{"formula": "ordered GeSe0.5Te0.5", "case": "ultrathin sheet, biaxially strained in plane by +1.5%", "xc": "rev-vdW-DF2", "hole effective mass (harmonic mean over directions) [m₀]": 0.203, "strain energy [meV per atom]": 3.150, "mean normal membrane stress (tension positive) [N/m]": 1.625}
{"formula": "ordered Hf0.25Zr0.75O2", "sg": "Pm, monoclinic", "xc": "SevenNet-l3i5 (machine-learned potential)", "volume per atom [Å³ per atom]": 22}
{"formula": "wurtzite gallium arsenide", "case": "ε_[11-20] = -1.5%, uniaxial", "xc": "LDA", "average lateral strain [%]": 0.349}
{"formula": "CaO4ScY", "sg": "I4mm, tetragonal", "xc": "PBE", "volume per atom [Å³ per atom]": 14}
{"formula": "AlAs6Ga5", "sg": "Cm, monoclinic", "xc": "PET-OMAD-S (machine-learned potential)", "minimum optical phonon frequency ω_min at the Γ point (imaginary modes negative) [cm-1]": 51.54}
{"formula": "Al5InSe3Te3", "case": "ultrathin sheet", "xc": "PBEsol", "electron band mass [m₀]": 0.33}
{"formula": "ZrSnS2Se2", "case": "sheet", "xc": "PBE", "heat of formation [eV atom⁻¹]": -0.8}
{"formula": "Hf3N4V", "sg": "Pm-3m, cubic", "xc": "r²SCAN", "remark": "doubtful", "K_0 [GPa]": 294}
{"formula": "HfN2W", "sg": "P-6m2, hexagonal", "xc": "PBEsol", "Debye temperature derived from elastic moduli [K]": 501.3}
{"formula": "CoNiO2", "sg": "P2/m", "case": "-1% biaxial strain in the (010) plane", "xc": "PBE", "maximum first-shell bond length around cobalt [Å]": 2.106, "strain component in the direction normal to (010) [%]": 1.147}
{"formula": "GeHfLi", "sg": "I4/mmm, tetragonal", "xc": "vdW-DF2", "remark": "doubtful: it includes the strain energy of another functional's geometry", "heat of formation [eV atom⁻¹]": -0.4}
{"formula": "LaYTa2O8", "sg": "P2", "xc": "PBEsol", "shortest Y–X distance (X in the first shell) [Å]": 2.285, "maximum first-shell bond length around yttrium [Å]": 2.563}